Computed values

Within LC-ωPBE-D3(BJ)/SMD//B3LYP-D4, HF2⁻-mediated cleavage of the Si-O bond of Si(OH)3-OH in water (with 4 extra explicit water molecules and 1 M etchant, via an associative route) (remark: this method missed its lab check; in ωB97M-V/SMD it lies below a neighboring minimum, so is no barrier from that side) is found to have a ΔG‡(TS2, H transfer) measured from the separated reactants at 25 °C of 32.7 kJ mol⁻¹. Within LC-ωPBE-D3(BJ)/SMD//B3LYP-D4, the aqueous cleavage of the Ge-O bond of GeF3-OSi(OH)3 (a cluster model of a silicate of Ge) by OH⁻ (3 further explicit waters, etchant at 1 mol/L, associative path) (remark: this method missed its lab check; in ωB97M-V/SMD it lies below a neighboring minimum, so is no barrier from that side) is found to have a G(TS2, 2 H transfers) − G(separated reactants) at 25 °C of -63.7 kJ mol⁻¹, a relative Gibbs energy of TS4 (2 H transfers, 25 °C, separated reactants taken as zero) of -91.2 kJ mol⁻¹ and a G_rel (TS5, H transfer, 25 °C, zero at separated reactants) of -96.2 kJ mol⁻¹. hydrolytic Si–F scission in Si(OH)3-F by H3O⁺ under acidic aqueous conditions (with 6 extra explicit water molecules and 1 M etchant, via an associative route) was studied in ωB97M-V/SMD//B3LYP-D4 (remark: this method missed its lab check; in ωB97M-V/SMD it lies below a neighboring minimum, so is no barrier from that side; probably too high, as the hydronium must stay beside the bond), where its ΔG‡(TS2, H transfer) measured from the separated reactants at 25 °C equals 51.4 kJ mol⁻¹. Within ωB97M-V/C-PCM//B3LYP-D4, the solution-phase (water) oxidation of the Si-C bond of Si(OH)F2-CH3, a low-k organosilicate cluster model, by ethaneperoxoic acid (3 extra explicit H2O, [etchant] = 1 M, multistep oxidation pathway) (remark: this method missed its lab check; probably too high, as this functional overestimates saddles with a long O-O bond) is found to have a Gibbs energy of the second transition state relative to the separated reactants (C-O forms, Si-C breaks and O-O breaks, 25 °C) of 136.8 kJ/mol.